DFT results

## Sr$_3$Rh$_4$Sn$_{13}$ (Pm$\bar{3}$n)
r²SCAN results
reflectance (450 nm): 54 %
reflectance (550 nm): 58 %
reflectance (633 nm): 57 %
reflectance (650 nm): 56 %

## Nb6O13 (C2/m)
r²SCAN results
reflectance (450 nm): 12 %
reflectance (550 nm): 18 %
reflectance (633 nm): 28 %
reflectance (650 nm): 29 %

## Fe$_2$RhPt (P4/mmm)
r²SCAN results
reflectance (450 nm): 68 %
reflectance (550 nm): 68 %
reflectance (633 nm): 65 %
reflectance (650 nm): 66 %

## Au4Zn5 (C2/m)
r²SCAN results
reflectance (450 nm): 68 %
reflectance (550 nm): 76 %
reflectance (633 nm): 77 %
reflectance (650 nm): 78 %

## NbMo$_2$ (I4/mmm)
r²SCAN results
reflectance (450 nm): 60 %
reflectance (550 nm): 56 %
reflectance (633 nm): 58 %
reflectance (650 nm): 59 %

## ZrIrGa (Pnma)
r²SCAN results
reflectance (450 nm): 53 %
reflectance (550 nm): 50 %
reflectance (633 nm): 51 %
reflectance (650 nm): 53 %

## LaNi$_2$GaAs (P4/nmm)
r²SCAN results
reflectance (450 nm): 41 %
reflectance (550 nm): 44 %
reflectance (633 nm): 45 %
reflectance (650 nm): 47 %

## CaMg9Au3 (C2/m)
r²SCAN results
reflectance (450 nm): 70 %
reflectance (550 nm): 75 %
reflectance (633 nm): 77 %
reflectance (650 nm): 77 %

## LaFeSiN (P4/nmm)
r²SCAN results
reflectance (450 nm): 37 %
reflectance (550 nm): 38 %
reflectance (633 nm): 38 %
reflectance (650 nm): 38 %

## La2Ni2In (P4/mbm)
r²SCAN results
reflectance (450 nm): 56 %
reflectance (550 nm): 57 %
reflectance (633 nm): 57 %
reflectance (650 nm): 58 %

## Ta$_4$Nb$_2$C$_5$ (C2/m)
r²SCAN results
reflectance (450 nm): 51 %
reflectance (550 nm): 59 %
reflectance (633 nm): 61 %
reflectance (650 nm): 61 %

## Ba2Rh3Ir2B4 (Fmmm)
r²SCAN results
reflectance (450 nm): 41 %
reflectance (550 nm): 45 %
reflectance (633 nm): 46 %
reflectance (650 nm): 46 %

## Y$_2$HfAg (P4/mmm)
r²SCAN results
reflectance (450 nm): 47 %
reflectance (550 nm): 58 %
reflectance (633 nm): 63 %
reflectance (650 nm): 63 %

## Pd$_8$CuP$_2$ (C2/m)
r²SCAN results
reflectance (450 nm): 53 %
reflectance (550 nm): 55 %
reflectance (633 nm): 58 %
reflectance (650 nm): 58 %

## Sc$_2$PtZn (P4/mmm)
r²SCAN results
reflectance (450 nm): 37 %
reflectance (550 nm): 47 %
reflectance (633 nm): 56 %
reflectance (650 nm): 57 %

## HfV5Mo6 (Immm)
r²SCAN results
reflectance (450 nm): 55 %
reflectance (550 nm): 61 %
reflectance (633 nm): 60 %
reflectance (650 nm): 60 %

## La4RhGe (C2/c)
r²SCAN results
reflectance (450 nm): 51 %
reflectance (550 nm): 56 %
reflectance (633 nm): 55 %
reflectance (650 nm): 55 %

## Ba$_2$Zn$_4$Ga$_3$Si (P$\bar{4}$m2)
r²SCAN results
reflectance (450 nm): 53 %
reflectance (550 nm): 51 %
reflectance (633 nm): 52 %
reflectance (650 nm): 52 %

## BaMg$_2$AgSi (I4mm)
r²SCAN results
reflectance (450 nm): 54 %
reflectance (550 nm): 58 %
reflectance (633 nm): 50 %
reflectance (650 nm): 50 %

## Sr$_2$Pt$_4$InAl$_3$ (P$\bar{4}$m2)
r²SCAN results
reflectance (450 nm): 59 %
reflectance (550 nm): 67 %
reflectance (633 nm): 70 %
reflectance (650 nm): 70 %

## Y$_6$GeAs$_2$Se$_3$ (C2/m)
r²SCAN results
reflectance (450 nm): 29 %
reflectance (550 nm): 27 %
reflectance (633 nm): 28 %
reflectance (650 nm): 27 %

## In$_8$GaSn$_6$ (R$\bar{3}$)
r²SCAN results
reflectance (450 nm): 82 %
reflectance (550 nm): 82 %
reflectance (633 nm): 83 %
reflectance (650 nm): 83 %

## LaPtBi$_2$ (P4/nmm)
r2SCAN+rVV10 results
reflectance (450 nm): 45 %
reflectance (550 nm): 53 %
reflectance (633 nm): 56 %
reflectance (650 nm): 56 %

## Sr2NiIn2 (C2/m)
r²SCAN results
reflectance (450 nm): 51 %
reflectance (550 nm): 55 %
reflectance (633 nm): 59 %
reflectance (650 nm): 60 %